Task: estimate the DFT (r2SCAN) result for the (103) surface of ZrMoN2 (space group Pnma).
Answer: surface energy 1.98 J/m2

Q: What does r2SCAN0 give for Sr6ZrO8 (space group Fm-3m, cubic)?
A: The calculated band gap is 6.33 eV.

Q: What does r2SCAN+rVV10 give for the (100) CuRhTe4 surface (space group P2/m, monoclinic)?
A: The work function is 5.18 eV.

Task: estimate the hybrid DFT (HSE06) result for BiAsS3 (space group Pnma, orthorhombic).
Answer: calculated least direct gap 1.18 eV

Task: estimate the the study of adsorption in HSE06 (starting from r2SCAN's structures) result for the (20-1) La3HgN surface (space group C2/m, monoclinic).
Answer: adsorption energy of H by HSE06 -0.90 eV

Q: What does the study of doping limits (r2SCAN, against HSE06's band edges) give for BiOS (space group Cmce, orthorhombic)?
A: The p-type doping limit above the valence-band top is -0.15 eV and the n-type doping limit below the conduction-band bottom is 1.13 eV.

Q: What does DFT (r2SCAN) give for Mn12Ge4N3 (space group P4/m, tetragonal)?
A: The energy of formation is -0.34 eV/atom.

Q: What does the study of doping limits (r2SCAN, against HSE06's band edges) give for chalcopyrite AgInS2 (space group I-42d)?
A: The n-type doping limit below the conduction-band bottom is -0.18 eV and the p-type doping limit above the valence-band top is 0.08 eV.

Q: What does DFT (r2SCAN) give for Nd5Ir3 (space group P4/ncc, tetragonal) (remark: 4f moments left out)?
A: The net moment is 0.00 μB/atom.

Q: What does RPBE give for the (110) surface of zinc-blende GaSb (space group F-43m) (remark: relaxed again to a volume 9% larger than its try's)?
A: The adsorption energy of CO by RPBE is -0.10 eV, the adsorption energy of COOH by RPBE is 0.35 eV and the adsorption energy of CO less that of COOH by RPBE is -0.45 eV.

Task: estimate the DFT (r2SCAN) result for the (10-1) Ca3Al3N5 surface (space group P-1, triclinic).
Answer: semilocal electron affinity 0.14 eV and semilocal ionisation energy 3.33 eV

Q: What does hybrid DFT (HSE06) give for orthorhombic Sr2Si?
A: The net moment is 0.00 μB/atom.

Q: What does hybrid DFT (HSE06) give for pyrostilpnite Ag3SbS3?
A: The calculated band gap is 2.14 eV.
As measured, Ag3SbS3 (R3c) has a band gap of 1.77 eV (single crystal, thermal gap from intrinsic conductivity, conductivity vs temperature).

Task: estimate the HSE06+D3 result for Mg2In2Se5 (space group P-3m1).
Answer: energy of formation -1.01 eV/atom

Task: estimate the DFT (r2SCAN) result for the (10-1) monoclinic LiYO2 surface (space group P2_1/c, monoclinic).
Answer: surface energy 0.82 J/m2

Task: estimate the DFT (r2SCAN) result for the (01-12) surface of Ti8C3N2 (space group R-3m) (remark: on the Ti2C side of (01−12), next to Ti).
Answer: energy of H2O's fragments side by side in r2SCAN -3.52 eV

Q: What does DFT (r2SCAN) give for CeHfO4 (space group C2/c, monoclinic)?
A: The energy of formation is -3.70 eV/atom.

Task: estimate the DFT (r2SCAN) result for α-quartz-type GaAsO4 (space group P3121).
Answer: electronic permittivity by r2SCAN 2.91

Task: estimate the RPA, on RPBE's structures result for the (010) RhPdB surface (space group Fdd2, orthorhombic) (sites: 1).
Answer: adsorption energy of H in the RPA -0.45 eV

Task: estimate the r2SCAN+rVV10 result for the (02-21) surface of Co2Ga2Ge (space group P-3m1) (no spin).
Answer: work function 4.68 eV

Q: What does band alignment in G0W0 (on r2SCAN's bands) give for the (001) surface of BiInSe (space group Pnma)?
A: The ionisation energy by G0W0 is 5.91 eV and the electron affinity by G0W0 is 4.80 eV.

Task: estimate the r2SCAN+rVV10 result for TiSnSb (space group Fddd).
Answer: net moment 0.00 μB/atom

Q: What does HSE06 with spin-orbit coupling where it matters, at 300 K give for La3Ga5ZrO14 (space group P321, trigonal)?
A: The density-of-states mass of the electrons in HSE06 is 0.44 mₑ.

Q: What does hybrid DFT (HSE06) give for AlSb2Se2Cl4 (space group P-1, triclinic)?
A: The calculated least direct gap is 1.75 eV.

Task: estimate the hybrid DFT (HSE06) result for Hg3CdSe4 (space group Pmn2_1, orthorhombic).
Answer: calculated band gap 0.29 eV

Q: What does r2SCAN+rVV10 give for BaPd2Zn3 (space group Cmcm)?
A: The density is 7.72 g/cm³, the energy above competing phases is 2 meV/atom, the cohesive energy is 3.21 eV/atom and the states at Fermi level is 0.49 per eV per atom.

Task: estimate the r2SCAN+rVV10 result for In2AlN3 (space group Imm2, orthorhombic).
Answer: bulk modulus 164 GPa

Q: What does DFT (r2SCAN) give for Fe8Al (space group R-3)?
A: The net moment is 2.24 μB/atom.

Task: estimate the r2SCAN+rVV10 result for Mn3Si2Se6 (space group P-31c, trigonal).
Answer: net moment 0.45 μB/atom

Task: estimate the r2SCAN+rVV10 result for Mg4TiN4 (space group Cmcm).
Answer: bulk modulus 139 GPa

Task: estimate the DFT (r2SCAN) result for the (10-10) Ta3AlC2 surface (space group P6_3/mmc, hexagonal).
Answer: adsorption energy of F by r2SCAN -1.969 eV

Q: What does hybrid DFT (HSE06) give for Sr2CaI6 (space group P4_2/mnm, tetragonal)?
A: The volume is 47.3 Å³/atom.